Simulation summary

Q: What does r2SCAN+rVV10 give for PbCsSb (C2/m)?
A: The magnetic moment is 0.0 Bohr magnetons per atom.

Task: estimate the r2SCAN+U result for CoNiCs₃O₅ (P1).
Answer: magnetic moment 0.1 Bohr magnetons per atom

Q: What does DFT-PBE give for Fe₂HfSi₂ (Pbcm)?
A: The magnetic moment is 0.0 Bohr magnetons per atom.

Q: What does DFT-r2SCAN give for RhMgCaH₅ (P4/nmm)?
A: The magnetic moment is 0.0 Bohr magnetons per atom.

Task: estimate the DFT-r2SCAN result for NiCu₂O₃ (Pmmn).
Answer: magnetic moment 0.0 Bohr magnetons per atom

Task: estimate the DFT-r2SCAN result for Mo₃P₄ (P6̄m2).
Answer: magnetic moment 0.0 Bohr magnetons per atom

Q: What does r2SCAN+U give for NiNaF₅ (C2/c)?
A: The magnetic moment is 0.0 Bohr magnetons per atom.

Task: estimate the DFT-r2SCAN result for Li2Hf2CN2 (R-3m).
Answer: magnetic moment 0.0 Bohr magnetons per atom

Q: What does DFT-r2SCAN give for KVO₄B (P6̄)?
A: The magnetic moment is 0.0 Bohr magnetons per atom.

Task: estimate the r2SCAN+U result for RhCrSrO₄ (P2₁/m).
Answer: magnetic moment 0.0 Bohr magnetons per atom

Task: estimate the DFT-r2SCAN result for TlMn₂SbTe (I4mm).
Answer: magnetic moment 0.0 Bohr magnetons per atom

Q: What does DFT-r2SCAN give for Heusler AlMnNi₂?
A: The magnetic moment is 1.0 Bohr magnetons per atom.

Q: What does DFT-r2SCAN give for K4LiAlO4 (I222)?
A: The magnetic moment is 0.0 Bohr magnetons per atom.

Task: estimate the r2SCAN+D4 result for AcOBr (actinium oxybromide) (P4/nmm).
Answer: magnetic moment 0.0 Bohr magnetons per atom

Q: What does r2SCAN+U+rVV10 give for Mn₇S₂Cl₁₀ (P3̄m1) (remark: the magnetic order is undecided)?
A: The magnetic moment is 0.3 Bohr magnetons per atom.

Q: What does DFT-PBEsol give for VMnBiO₅ (P1̄)?
A: The magnetic moment is 0.0 Bohr magnetons per atom.

Q: What does r2SCAN+rVV10 give for EuOHCl (R3m)?
A: The magnetic moment is 1.8 Bohr magnetons per atom.

Task: estimate the DFT-r2SCAN result for LiSbSe2 (Cm).
Answer: magnetic moment 0.0 Bohr magnetons per atom

Q: What does DFT-r2SCAN give for Os₂LaSi₂B (P4/mmm)?
A: The magnetic moment is 0.0 Bohr magnetons per atom.

Task: estimate the r2SCANh result for Mg2TiC2 (P-3m1).
Answer: magnetic moment 0.0 Bohr magnetons per atom

Q: What does DFT-PBE give for Au₄Zr (I4/m)?
A: The magnetic moment is 0.0 Bohr magnetons per atom.

Q: What does DFT-HSE06 give for T2-Al₂MgC₂?
A: The magnetic moment is 0.0 Bohr magnetons per atom.

Task: estimate the DFT-r2SCAN result for LuHf2TaO8 (Cmc21).
Answer: magnetic moment 0.0 Bohr magnetons per atom

Q: What does DFT-PBE give for CsIF₆ (cesium hexafluoroiodate(V)) (Fm3̄m)?
A: The magnetic moment is 0.0 Bohr magnetons per atom.

Task: estimate the r2SCAN+rVV10 result for YBiTeS2 (P3m1).
Answer: magnetic moment 0.0 Bohr magnetons per atom

Task: estimate the r2SCAN+U result for MnBO₃ (P2₁/c).
Answer: magnetic moment 0.8 Bohr magnetons per atom

Task: estimate the r2SCAN+U result for Co₂Ag₃F₇ (P1).
Answer: magnetic moment 0.0 Bohr magnetons per atom

Task: estimate the DFT-r2SCAN result for Bi4Co3TcO12 (Pmm2) (remark: the magnetic order is undecided).
Answer: magnetic moment 0.2 Bohr magnetons per atom

Q: What does r2SCAN+rVV10 give for Si₂O₃ClF (R3m)?
A: The magnetic moment is 0.0 Bohr magnetons per atom.

Task: estimate the DFT-PBE result for RhSi₅C₄ (P4̄m2).
Answer: magnetic moment 0.0 Bohr magnetons per atom

Task: estimate the DFT-PBE result for CuBi₂CsSe₄ (Cmc2₁).
Answer: magnetic moment 0.0 Bohr magnetons per atom

Task: estimate the r2SCAN+rVV10 result for Na₈O₇H₄ (C2/m).
Answer: magnetic moment 0.0 Bohr magnetons per atom